Relaxed structures from a DFT study of interstitial H near the interface of GeO2 on Ge(001)

They can include metastable forms and reference structures, such as a clean host or a free molecule. Learned potentials proposed many of the starting structures, and made any amorphous part.

A periodic cell (Ge124H7O63, charge +1), relaxed in HSE06:
194
Lattice="11.3532 0 0 0 11.3532 0 0.4811 -0.3806 28.5721" pbc="T T T"
H 4.303 9.291 0.036
O 4.994 4.854 0.136
O 5.799 0.55 0.564
O 3.157 2.828 0.845
O 8.571 8.241 0.806
H 11.136 5.472 1.008
Ge 7.197 1.36 1.299
Ge 2.014 7.415 1.265
Ge 9.757 9.479 1.305
Ge 1.96 1.652 1.429
Ge 4.271 4.03 1.517
Ge 10.178 4.387 1.496
Ge 3.829 9.159 1.465
Ge 7.446 7.11 1.638
Ge 0.185 8.387 2.636
Ge 8.593 11.192 2.634
Ge 0.175 2.779 2.719
Ge 2.931 5.636 2.744
Ge 3.039 11.174 2.693
Ge 5.906 2.779 2.82
Ge 5.705 8.343 2.818
Ge 8.734 5.592 3.012
Ge 10.054 1.302 4.037
Ge 4.475 1.251 4.145
Ge 1.513 9.861 4.128
Ge 7.136 9.866 4.117
Ge 1.54 4.2 4.185
Ge 7.25 4.166 4.301
Ge 4.386 6.908 4.267
Ge 10.218 7.041 4.25
Ge 0.138 -0.031 5.513
Ge 3.016 2.724 5.519
Ge 8.597 8.42 5.485
Ge 8.701 2.692 5.587
Ge 2.961 8.428 5.575
Ge 5.841 11.253 5.647
Ge 5.805 5.539 5.699
Ge 0.185 5.575 5.685
Ge 9.824 10.078 6.794
Ge 1.574 1.34 6.97
Ge 7.268 1.319 7.044
Ge 10.1 4.121 7.027
Ge 7.258 7.015 7.011
Ge 4.406 9.812 7.012
Ge 4.411 4.073 7.056
Ge 1.68 6.926 7.055
H 10.826 9.023 7.594
Ge 2.992 -0.094 8.381
Ge 0.184 2.728 8.44
Ge 8.664 5.56 8.396
Ge 5.835 8.405 8.44
Ge 8.63 -0.062 8.535
Ge 5.848 2.702 8.467
Ge 3.053 5.51 8.498
Ge 0.382 8.163 8.703
Ge 7.266 4.164 9.845
Ge 4.398 1.285 9.854
Ge 10.146 1.319 9.891
Ge 1.587 4.117 9.904
Ge 10.033 6.902 9.926
Ge 4.464 6.969 9.889
Ge 7.229 9.801 9.905
Ge 1.654 9.868 9.891
Ge 0.193 -0.133 11.299
Ge 5.778 -0.131 11.292
Ge 3.024 2.7 11.315
Ge 8.709 2.777 11.252
Ge 5.859 5.534 11.306
Ge 11.508 5.522 11.319
Ge 3.054 8.416 11.292
Ge 8.662 8.389 11.323
Ge 7.206 1.383 12.575
Ge 1.596 6.994 12.649
Ge 1.636 1.242 12.733
Ge 4.428 4.14 12.743
Ge 7.239 6.954 12.74
Ge 10.137 9.795 12.702
Ge 10.105 4.127 12.77
Ge 4.404 9.823 12.796
Ge 8.628 -0.045 13.89
Ge 5.857 2.707 14.145
Ge 11.578 2.662 14.101
Ge 2.974 5.59 14.093
Ge 0.244 8.372 14.135
Ge 8.688 5.589 14.168
Ge 5.794 8.349 14.166
Ge 2.998 -0.133 14.286
Ge 7.325 9.85 15.319
Ge 10.064 1.23 15.379
Ge 1.636 4.103 15.496
Ge 7.264 4.152 15.562
Ge 10.193 6.95 15.563
Ge 4.279 7.007 15.628
Ge 4.53 1.251 15.654
Ge 1.565 9.759 15.735
Ge 9.183 8.932 16.567
Ge 10.898 10.751 16.726
Ge 8.946 2.868 16.783
Ge 3.344 3.018 16.915
Ge 11.36 5.248 16.893
Ge 5.649 5.442 16.881
Ge 6.034 11.116 16.904
O 10.099 4.084 17.285
Ge 2.96 8.386 17.29
O 4.505 4.231 17.495
H 6.925 0.619 17.802
H 0.597 5.614 18.232
O 6.393 6.416 18.164
O 8.431 8.802 18.17
O 10.818 0.129 18.347
O 8.452 2.154 18.323
O 2.538 2.453 18.378
Ge 4.712 9.713 18.394
O 2.098 7.41 18.561
O 10.689 7.473 19.326
O 3.978 11.066 19.257
O 6.756 3.904 19.562
O 5.531 8.717 19.609
Ge 6.372 7.197 19.731
Ge 9.212 8.372 19.665
O 1.111 9.701 19.651
Ge 8.253 3.013 19.821
Ge 0.967 7.971 19.788
Ge 11.096 10.761 19.902
Ge 2.621 2.949 20.048
O 9.651 3.979 20.166
O 3.864 4.144 20.262
O 1.13 3.738 20.44
O 7.97 7.44 20.429
O 9.737 9.818 20.498
Ge 5.513 4.398 20.707
Ge 3.989 0.222 20.913
O 5.64 6.123 20.909
O 11.546 0.674 20.966
O 2.892 1.558 21.053
O 8.039 1.909 21.147
O 5.608 0.7 21.338
Ge 10.975 3.871 21.292
O 1.239 7.561 21.459
O 3.522 10.226 21.897
Ge 6.581 1.915 22.107
O 10.918 5.39 22.095
O 5.888 3.519 22.166
Ge 11.271 1.065 22.64
O 10.711 2.707 22.552
O 5.679 8.395 22.577
Ge 0.426 6.717 22.768
O 10.108 -0.047 23.246
Ge 4.434 9.492 23.18
O 3.411 2.867 23.623
O 10.44 7.532 23.594
O 1.315 0.987 23.681
O 6.986 1.533 23.739
O 7.697 6.409 23.695
Ge 6.111 7.16 23.761
O 1.705 6.271 23.872
H 3.925 3.576 24.02
O 4.666 6.138 23.963
O 3.244 8.624 24.111
O 5.053 10.812 24.139
Ge 3.186 6.938 24.54
Ge 6.574 0.109 24.639
Ge 2.111 2.244 24.589
Ge 9.229 6.712 24.585
O 7.937 10.375 24.615
Ge 9.542 -0.286 24.883
O 0.984 3.535 24.887
O 10.033 5.246 25.106
O 6.032 8.216 25.163
O 10.457 9.777 25.595
H 9.534 0.982 25.711
O 2.8 1.531 26.023
Ge 11.228 4.306 25.963
O 8.721 7.612 26.009
O 6.419 0.668 26.287
O 3.069 6.703 26.271
Ge 7.089 8.009 26.513
O 1.69 10.211 26.472
O 10.369 3.013 26.784
Ge 11.531 9.46 26.897
O 0.466 7.75 26.96
Ge 2.657 0.162 27.068
O 0.835 5.112 27.194
O 6.392 6.614 27.286
Ge 1.728 6.617 27.407
O 6.882 9.443 27.486
O 4.192 10.786 27.47
Ge 5.931 10.93 27.54
O 8.088 4.329 27.659
Ge 9.346 3.225 28.192
Ge 6.938 5.411 28.423
O 10.832 9.926 28.436
O 1.785 0.657 28.5
O 8.625 1.656 28.544

A periodic cell (Ge124H7O63, net moment 1 μB), relaxed in HSE06:
194
Lattice="11.3532 0 0 0 11.3532 0 0.4811 -0.3806 28.5721" pbc="T T T"
H 4.258 9.305 0.029
O 4.99 4.857 0.137
O 5.791 0.565 0.56
O 3.161 2.828 0.839
O 8.561 8.247 0.804
H 11.101 5.529 0.988
Ge 7.191 1.37 1.308
Ge 1.993 7.419 1.28
Ge 9.747 9.483 1.316
Ge 1.954 1.667 1.439
Ge 4.265 4.037 1.522
Ge 10.172 4.426 1.496
Ge 3.799 9.166 1.464
Ge 7.434 7.125 1.653
Ge 8.586 11.203 2.639
Ge 0.165 2.809 2.705
Ge 0.169 8.39 2.654
Ge 3.018 11.178 2.705
Ge 5.896 2.785 2.831
Ge 2.927 5.641 2.754
Ge 5.683 8.365 2.808
Ge 8.723 5.607 3.025
Ge 10.057 1.324 4.021
Ge 1.493 9.87 4.148
Ge 7.12 9.87 4.109
Ge 4.463 1.253 4.152
Ge 1.531 4.206 4.193
Ge 7.243 4.172 4.31
Ge 4.383 6.922 4.27
Ge 10.2 7.056 4.274
Ge 0.094 -0.018 5.506
Ge 3.005 2.723 5.526
Ge 8.58 8.46 5.482
Ge 8.7 2.694 5.586
Ge 2.947 8.425 5.586
Ge 5.837 11.257 5.649
Ge 5.799 5.547 5.705
Ge 0.186 5.587 5.697
Ge 9.793 10.102 6.784
Ge 1.559 1.325 6.964
Ge 7.256 1.332 7.043
Ge 10.098 4.125 7.029
Ge 7.266 7.025 7.006
Ge 4.401 9.814 7.014
Ge 4.403 4.075 7.061
Ge 1.681 6.925 7.08
H 10.796 9.083 7.675
Ge 2.977 -0.106 8.39
Ge 0.185 2.725 8.438
Ge 8.675 5.573 8.405
Ge 5.836 8.404 8.439
Ge 8.613 -0.046 8.501
Ge 5.84 2.711 8.457
Ge 3.051 5.512 8.492
Ge 0.397 8.15 8.698
Ge 4.402 1.279 9.845
Ge 7.274 4.16 9.837
Ge 10.141 1.304 9.876
Ge 1.59 4.116 9.9
Ge 10.077 6.89 9.932
Ge 4.464 6.967 9.887
Ge 1.67 9.822 9.901
Ge 7.243 9.806 9.89
Ge 8.719 2.77 11.245
Ge 0.204 -0.151 11.278
Ge 5.785 -0.139 11.285
Ge 3.029 2.692 11.306
Ge 5.867 5.531 11.297
Ge 11.509 5.503 11.329
Ge 3.078 8.418 11.307
Ge 8.68 8.379 11.302
Ge 7.214 1.376 12.566
Ge 1.605 6.988 12.64
Ge 1.641 1.227 12.72
Ge 4.435 4.134 12.734
Ge 7.254 6.951 12.726
Ge 10.144 9.79 12.69
Ge 10.118 4.106 12.777
Ge 4.427 9.814 12.808
Ge 8.638 -0.052 13.884
Ge 11.589 2.639 14.102
Ge 5.865 2.702 14.136
Ge 2.981 5.584 14.086
Ge 0.25 8.366 14.126
Ge 8.696 5.579 14.156
Ge 5.819 8.343 14.169
Ge 3.01 -0.14 14.28
Ge 7.343 9.842 15.322
Ge 10.075 1.215 15.38
Ge 1.645 4.093 15.489
Ge 4.537 1.248 15.646
Ge 7.272 4.146 15.555
Ge 10.198 6.941 15.553
Ge 4.291 6.998 15.62
Ge 1.573 9.752 15.728
Ge 9.196 8.921 16.569
Ge 10.908 10.739 16.729
Ge 8.958 2.863 16.775
Ge 3.354 3.016 16.909
Ge 11.367 5.241 16.879
Ge 5.657 5.433 16.877
Ge 6.042 11.112 16.898
O 10.112 4.074 17.293
Ge 2.968 8.375 17.279
O 4.511 4.228 17.506
H 6.923 0.61 17.809
H 0.605 5.617 18.217
O 6.409 6.402 18.165
O 8.441 8.787 18.175
O 8.461 2.151 18.321
O 10.826 0.12 18.354
O 2.55 2.445 18.376
Ge 4.717 9.705 18.381
O 2.112 7.404 18.568
O 10.699 7.46 19.339
O 3.979 11.053 19.255
O 6.75 3.89 19.558
O 5.539 8.713 19.602
Ge 6.38 7.192 19.724
Ge 9.221 8.361 19.668
O 1.119 9.693 19.662
Ge 8.252 3.009 19.814
Ge 0.978 7.962 19.79
Ge 11.101 10.75 19.905
Ge 2.623 2.943 20.043
O 9.64 3.985 20.175
O 3.856 4.146 20.273
O 1.125 3.722 20.433
O 7.975 7.433 20.435
O 9.744 9.807 20.505
Ge 5.511 4.396 20.701
Ge 3.99 0.213 20.907
O 5.644 6.12 20.903
O 11.553 0.663 20.971
O 2.899 1.554 21.051
O 8.038 1.904 21.142
O 5.609 0.692 21.337
Ge 10.973 3.867 21.289
O 1.249 7.553 21.463
O 3.521 10.224 21.899
Ge 6.58 1.911 22.101
O 10.928 5.383 22.096
O 5.886 3.515 22.161
O 10.705 2.701 22.546
Ge 11.275 1.062 22.642
O 5.676 8.394 22.58
Ge 0.431 6.713 22.771
Ge 4.432 9.491 23.183
O 10.112 -0.047 23.253
O 3.402 2.882 23.627
O 10.441 7.529 23.591
O 1.322 0.99 23.676
O 6.983 1.533 23.734
O 7.697 6.412 23.694
Ge 6.111 7.163 23.767
O 1.709 6.267 23.876
H 3.922 3.583 24.031
O 4.668 6.139 23.968
O 3.244 8.622 24.116
O 5.053 10.813 24.136
Ge 6.574 0.11 24.639
Ge 2.106 2.25 24.592
Ge 9.229 6.715 24.587
Ge 3.186 6.936 24.551
O 7.937 10.377 24.607
Ge 9.54 -0.285 24.889
O 0.962 3.527 24.88
O 10.028 5.247 25.101
O 6.034 8.221 25.166
O 10.452 9.777 25.6
H 9.528 0.985 25.715
O 2.797 1.541 26.025
Ge 11.218 4.306 25.967
O 8.718 7.617 26.008
O 6.424 0.672 26.284
O 3.071 6.696 26.278
Ge 7.087 8.011 26.522
O 1.679 10.23 26.464
O 10.354 3.019 26.787
O 0.478 7.751 26.927
Ge 11.533 9.459 26.9
Ge 2.653 0.171 27.074
O 0.836 5.111 27.183
O 6.39 6.618 27.289
Ge 1.726 6.617 27.42
O 4.193 10.789 27.441
O 6.884 9.454 27.482
Ge 5.929 10.938 27.542
O 8.08 4.341 27.656
Ge 9.337 3.244 28.204
Ge 6.934 5.419 28.438
O 10.838 9.916 28.439
O 1.787 0.663 28.504
O 8.615 1.673 28.55

A periodic cell (Ge124H7O63, net moment 1 μB), relaxed in HSE06:
194
Lattice="11.3532 0 0 0 11.3532 0 0.4811 -0.3806 28.5721" pbc="T T T"
O 8.171 2.067 0.033
H 4.37 9.314 0.071
O 5.026 4.864 0.173
O 5.812 0.591 0.576
O 8.566 8.255 0.822
O 3.163 2.845 0.856
H 11.203 5.449 1.066
Ge 7.213 1.371 1.347
Ge 2.061 7.432 1.266
Ge 9.76 9.498 1.297
Ge 1.982 1.655 1.451
Ge 4.28 4.039 1.547
Ge 3.871 9.18 1.493
Ge 10.216 4.408 1.599
Ge 7.482 7.136 1.726
Ge 0.228 8.431 2.577
Ge 3.066 11.192 2.722
Ge 8.595 11.183 2.673
Ge 0.179 2.729 2.763
Ge 2.93 5.637 2.768
Ge 5.92 2.797 2.856
Ge 5.717 8.354 2.877
Ge 8.796 5.655 3.129
Ge 10.059 1.257 4.103
Ge 1.519 9.885 4.128
Ge 4.494 1.262 4.18
Ge 1.561 4.153 4.199
Ge 7.138 9.877 4.178
Ge 7.267 4.184 4.341
Ge 4.381 6.904 4.295
Ge 10.408 7.248 4.423
H 11.276 8.205 5.424
Ge 3.014 2.701 5.55
Ge 8.685 2.668 5.615
Ge 2.926 8.407 5.58
Ge 8.571 8.472 5.591
Ge 11.44 11.23 5.591
Ge 0.21 5.485 5.705
Ge 5.782 5.526 5.728
Ge 5.824 11.251 5.686
Ge 1.546 1.31 6.971
Ge 7.223 7.006 7.032
Ge 4.369 9.802 7.025
Ge 10.021 9.832 7.046
Ge 7.266 1.296 7.079
Ge 4.373 4.082 7.086
Ge 10.073 4.099 7.053
Ge 1.587 6.966 7.074
Ge 2.952 -0.107 8.403
Ge 8.649 5.571 8.415
Ge 11.466 8.387 8.43
Ge 8.662 -0.106 8.511
Ge 0.166 2.707 8.454
Ge 5.829 2.699 8.477
Ge 2.997 5.552 8.498
Ge 5.809 8.408 8.459
Ge 7.247 4.166 9.846
Ge 1.56 9.811 9.823
Ge 4.371 1.282 9.853
Ge 10.109 1.307 9.9
Ge 1.562 4.124 9.899
Ge 4.431 6.972 9.898
Ge 10.054 6.967 9.864
Ge 7.218 9.821 9.902
Ge 5.752 -0.13 11.287
Ge 11.532 -0.148 11.277
Ge 2.998 2.703 11.308
Ge 8.686 2.781 11.252
Ge 5.835 5.537 11.303
Ge 11.473 5.551 11.28
Ge 2.993 8.424 11.258
Ge 8.643 8.382 11.299
Ge 7.182 1.384 12.57
Ge 1.567 6.994 12.634
Ge 1.607 1.237 12.717
Ge 4.404 4.141 12.738
Ge 10.086 4.15 12.745
Ge 7.219 6.961 12.727
Ge 10.11 9.796 12.684
Ge 4.358 9.82 12.768
Ge 8.607 -0.044 13.881
Ge 5.834 2.709 14.138
Ge 11.553 2.671 14.078
Ge 2.946 5.594 14.082
Ge 5.762 8.356 14.143
Ge 11.568 8.374 14.121
Ge 8.663 5.593 14.156
Ge 2.972 -0.131 14.273
Ge 7.297 9.851 15.304
Ge 10.044 1.238 15.365
Ge 1.611 4.104 15.485
Ge 4.504 1.252 15.643
Ge 7.243 4.155 15.553
Ge 4.256 7.011 15.614
Ge 10.167 6.954 15.552
Ge 1.54 9.759 15.722
Ge 9.157 8.936 16.555
Ge 10.875 10.756 16.713
Ge 8.929 2.874 16.774
Ge 3.322 3.021 16.904
Ge 11.336 5.254 16.879
Ge 5.626 5.445 16.868
Ge 6.013 11.12 16.892
O 10.078 4.09 17.291
Ge 2.941 8.39 17.277
O 4.483 4.234 17.492
H 6.903 0.62 17.795
H 0.579 5.628 18.215
O 6.377 6.412 18.158
O 8.416 8.807 18.168
O 10.804 0.128 18.343
O 8.446 2.158 18.322
O 2.531 2.45 18.379
Ge 4.697 9.713 18.382
O 2.088 7.419 18.567
O 10.679 7.478 19.337
O 3.969 11.061 19.262
O 6.754 3.908 19.567
O 5.516 8.718 19.605
Ge 6.36 7.199 19.719
Ge 9.199 8.378 19.659
O 1.1 9.709 19.669
Ge 8.252 3.019 19.816
Ge 0.958 7.978 19.791
Ge 11.08 10.766 19.899
Ge 2.619 2.944 20.046
O 9.647 3.988 20.172
O 3.861 4.139 20.27
O 1.13 3.736 20.444
O 7.957 7.443 20.423
O 9.72 9.825 20.498
Ge 5.509 4.403 20.708
Ge 3.991 0.22 20.914
O 5.628 6.128 20.903
O 11.529 0.682 20.965
O 2.891 1.554 21.056
O 8.04 1.917 21.148
O 5.61 0.706 21.339
Ge 10.974 3.877 21.292
O 1.237 7.566 21.462
O 3.543 10.226 21.91
Ge 6.583 1.921 22.108
O 10.924 5.394 22.099
O 5.886 3.524 22.169
Ge 11.266 1.075 22.64
O 10.712 2.718 22.556
O 5.717 8.404 22.615
Ge 0.44 6.715 22.775
O 10.091 -0.023 23.249
Ge 4.456 9.496 23.193
O 3.39 2.877 23.632
O 10.464 7.524 23.62
O 1.308 0.989 23.682
O 6.99 1.539 23.739
O 7.722 6.413 23.729
Ge 6.137 7.167 23.802
O 1.734 6.261 23.86
H 3.922 3.565 24.042
O 4.692 6.142 23.973
O 3.262 8.622 24.113
O 5.07 10.813 24.158
Ge 3.204 6.935 24.542
Ge 2.102 2.239 24.604
Ge 9.254 6.713 24.621
O 7.95 10.383 24.633
Ge 6.588 0.12 24.655
Ge 9.559 -0.284 24.895
O 0.965 3.517 24.92
O 10.048 5.246 25.146
O 6.051 8.198 25.218
O 10.507 9.777 25.557
H 9.557 0.973 25.742
O 2.81 1.518 26.024
Ge 11.242 4.31 26.015
O 8.749 7.629 26.035
O 6.435 0.693 26.297
O 3.088 6.702 26.268
O 1.711 10.205 26.494
Ge 7.123 8.022 26.565
O 10.393 3.034 26.866
Ge 11.541 9.461 26.897
O 0.489 7.754 26.971
Ge 2.677 0.159 27.087
O 0.872 5.122 27.217
Ge 1.763 6.631 27.429
O 6.443 6.653 27.388
O 6.93 9.486 27.493
O 4.221 10.788 27.463
Ge 5.956 10.957 27.559
O 8.126 4.361 27.717
Ge 9.374 3.259 28.28
O 10.781 9.944 28.398
O 1.81 0.655 28.515
Ge 6.977 5.423 28.511

A periodic cell (Ge124H7O63, charge -1), relaxed in HSE06:
194
Lattice="11.3532 0 0 0 11.3532 0 0.4811 -0.3806 28.5721" pbc="T T T"
O 8.138 2.038 0.007
H 4.353 9.309 0.077
O 5.008 4.859 0.166
O 5.796 0.571 0.584
O 8.537 8.255 0.806
O 3.153 2.841 0.851
H 11.191 5.372 1.017
Ge 7.204 1.359 1.349
Ge 2.05 7.433 1.292
Ge 9.745 9.472 1.306
Ge 1.975 1.655 1.466
Ge 4.277 4.03 1.546
Ge 3.875 9.172 1.508
Ge 10.165 4.397 1.603
Ge 7.501 7.088 1.732
Ge 0.211 8.421 2.605
Ge 3.056 11.186 2.725
Ge 8.59 11.171 2.68
Ge 0.158 2.733 2.755
Ge 2.927 5.626 2.777
Ge 5.918 2.794 2.862
Ge 5.732 8.326 2.865
Ge 8.89 5.73 3.193
Ge 10.052 1.26 4.106
Ge 1.511 9.893 4.132
Ge 4.487 1.261 4.178
Ge 1.541 4.152 4.205
Ge 7.131 9.863 4.185
Ge 7.291 4.218 4.28
Ge 4.381 6.905 4.298
Ge 10.465 7.31 4.532
Ge 3.012 2.707 5.543
H 11.392 8.294 5.508
Ge 8.671 2.692 5.592
Ge 2.928 8.417 5.577
Ge 8.587 8.48 5.594
Ge 11.445 11.245 5.593
Ge 0.216 5.498 5.719
Ge 5.801 5.519 5.707
Ge 5.822 11.255 5.678
Ge 1.545 1.321 6.971
Ge 10.081 4.097 7.045
Ge 7.224 7.018 7.02
Ge 4.375 9.803 7.022
Ge 10.042 9.833 7.044
Ge 7.274 1.302 7.064
Ge 4.381 4.089 7.073
Ge 1.595 6.982 7.077
Ge 2.953 -0.105 8.398
Ge 8.654 5.577 8.401
Ge 11.479 8.395 8.437
Ge 8.674 -0.101 8.498
Ge 0.163 2.71 8.458
Ge 5.834 2.701 8.465
Ge 3.007 5.559 8.489
Ge 5.811 8.405 8.458
Ge 4.374 1.287 9.844
Ge 7.251 4.172 9.834
Ge 1.564 9.817 9.829
Ge 10.109 1.31 9.901
Ge 1.567 4.131 9.89
Ge 4.435 6.974 9.899
Ge 10.058 6.972 9.858
Ge 7.224 9.827 9.89
Ge 8.687 2.788 11.247
Ge 5.757 -0.126 11.279
Ge 11.534 -0.142 11.278
Ge 3 2.708 11.301
Ge 5.841 5.539 11.299
Ge 11.478 5.557 11.275
Ge 2.998 8.428 11.258
Ge 8.646 8.388 11.293
Ge 7.184 1.389 12.564
Ge 1.569 7 12.632
Ge 1.611 1.243 12.715
Ge 4.408 4.144 12.732
Ge 10.089 4.156 12.74
Ge 7.223 6.964 12.722
Ge 10.113 9.799 12.682
Ge 4.364 9.825 12.764
Ge 8.61 -0.039 13.877
Ge 5.835 2.711 14.135
Ge 11.556 2.677 14.075
Ge 2.949 5.596 14.078
Ge 5.767 8.36 14.14
Ge 11.568 8.376 14.121
Ge 8.667 5.598 14.153
Ge 2.976 -0.128 14.269
Ge 7.3 9.856 15.302
Ge 10.047 1.242 15.362
Ge 1.613 4.108 15.484
Ge 7.246 4.157 15.55
Ge 4.505 1.256 15.64
Ge 4.259 7.013 15.61
Ge 10.166 6.957 15.554
Ge 1.541 9.763 15.719
Ge 9.158 8.941 16.554
Ge 10.877 10.761 16.713
Ge 8.932 2.877 16.772
Ge 3.324 3.025 16.902
Ge 11.337 5.257 16.877
Ge 5.628 5.446 16.864
Ge 6.012 11.122 16.891
O 10.082 4.09 17.299
Ge 2.939 8.389 17.273
O 4.484 4.238 17.496
H 6.897 0.616 17.804
H 0.577 5.631 18.216
O 6.384 6.407 18.159
O 8.415 8.816 18.169
O 10.803 0.132 18.347
O 8.449 2.156 18.322
O 2.533 2.45 18.379
Ge 4.695 9.711 18.376
O 2.089 7.423 18.573
O 10.677 7.485 19.338
O 3.966 11.057 19.263
O 6.756 3.904 19.568
O 5.515 8.717 19.601
Ge 6.359 7.198 19.717
Ge 9.196 8.383 19.659
O 1.098 9.714 19.677
Ge 8.253 3.012 19.817
Ge 0.957 7.982 19.794
Ge 11.078 10.771 19.902
Ge 2.621 2.939 20.047
O 9.648 3.982 20.175
O 3.862 4.134 20.274
O 7.957 7.445 20.422
O 1.132 3.73 20.451
O 9.717 9.829 20.501
Ge 5.512 4.4 20.708
Ge 3.992 0.213 20.914
O 5.629 6.126 20.9
O 11.525 0.685 20.97
O 2.893 1.55 21.057
O 8.04 1.912 21.151
O 5.61 0.708 21.331
Ge 10.975 3.875 21.295
O 1.233 7.569 21.465
O 3.544 10.218 21.907
Ge 6.582 1.917 22.111
O 10.925 5.398 22.089
O 5.89 3.522 22.169
Ge 11.268 1.076 22.648
O 10.708 2.718 22.559
O 5.709 8.395 22.611
Ge 0.437 6.715 22.779
Ge 4.454 9.489 23.196
O 10.098 -0.022 23.261
O 3.393 2.884 23.648
O 10.456 7.523 23.614
O 1.321 0.994 23.674
O 6.982 1.537 23.744
O 7.718 6.41 23.723
Ge 6.134 7.164 23.806
O 1.735 6.258 23.854
O 4.687 6.141 23.977
H 3.922 3.572 24.062
O 3.259 8.618 24.116
O 5.07 10.816 24.142
Ge 2.101 2.242 24.616
Ge 9.25 6.71 24.622
Ge 3.199 6.932 24.555
O 7.949 10.384 24.62
Ge 6.585 0.115 24.662
Ge 9.556 -0.289 24.905
O 0.954 3.51 24.916
O 10.051 5.242 25.128
O 6.055 8.207 25.21
O 10.498 9.769 25.565
H 9.55 0.969 25.751
O 2.805 1.517 26.032
Ge 11.228 4.3 26.019
O 8.743 7.628 26.029
O 6.429 0.679 26.301
O 3.082 6.694 26.275
O 1.69 10.218 26.485
Ge 7.114 8.006 26.57
O 10.368 3.021 26.845
O 0.495 7.749 26.949
Ge 11.534 9.454 26.908
Ge 2.668 0.156 27.098
O 0.867 5.117 27.205
O 6.433 6.617 27.346
Ge 1.757 6.625 27.447
O 4.213 10.771 27.438
O 6.925 9.475 27.488
Ge 5.947 10.942 27.568
O 8.107 4.337 27.712
Ge 9.358 3.234 28.28
O 10.778 9.928 28.408
O 1.807 0.647 28.526
Ge 6.968 5.414 28.509
